{"compound": "KBaRuO4", "space_group": "I4mm", "method": "DFT (r2SCAN)", "computed smallest direct gap [eV]": 0.44}
{"compound": "Na₂Li₃AuSb₂", "space_group": "P6₃/mmc, hexagonal", "method": "DFT (r2SCAN)", "formation energy from the elements [eV per atom]": -0.56}
{"compound": "Ge₄P₃H₇", "space_group": "R3, rhombohedral", "method": "hybrid DFT (HSE06)", "computed energy gap [eV]": 3.93}
{"compound": "NaLi2PO4", "space_group": "I-42m", "method": "hybrid DFT (HSE06)", "net magnetization [μ_B/atom]": 0.00}